Si(100)-(2×1):H,OH in which every dimer carries one OH and one H and every OH sits on the same side of the row, etch step (*Si)2(*SiH)Si(OH) + HF(g) + H2O(g) → (*Si)(*SiH)SiF(OH) + *SiH + H2O(g) (HF breaking the Si-Si back bond, with H2O as the proton's relay), cell area 1.18 nm² by transition-state theory on HSE06-D3(BJ)//r²SCAN+rVV10 with a ωB97M-V cluster correction (remark: r2SCAN+rVV10 missed its lab check on barriers; a higher saddle may lie on the way) → base-10 logarithm of the forward rate constant in s⁻¹ at 25 °C, with the adsorbed state as the initial state -18.5, base-10 logarithm of the forward rate constant in s⁻¹ at 250 °C, with the adsorbed state as the initial state -5.3, base-10 logarithm of the forward rate constant in s⁻¹ at 600 °C, with the adsorbed state as the initial state 1.8